Simulation summary

DFT (PBEsol) run on AlSc₂C₂ [I4/mmm] finished: E_form = -0.46 eV/atom
PET-OMat-S (machine-learned potential) run on AlCuAg [F4̄3m] finished: E_form = 0.10 eV/atom
DFT (PBEsol) run on Al₂Ti₄CN [P3̄m1] finished: E_form = -1.03 eV/atom
PET-OMat-S (machine-learned potential) run on RuCuNi [P3m1] finished: E_form = 0.17 eV/atom
DFT (PBE) run on CSi₅ [I4̄m2] finished: E_form = 0.24 eV/atom
DFT (r2SCAN) run on Hg4TeS3 [P-43m] (remark: doubtful: it includes the strain energy of another functional's geometry) finished: E_form = -0.22 eV/atom
DFT-LDA run on NiMgAs [F4̄3m] finished: E_form = -0.46 eV/atom
DFT (r2SCAN) run on B₂NP [P4̄m2] finished: E_form = -0.44 eV/atom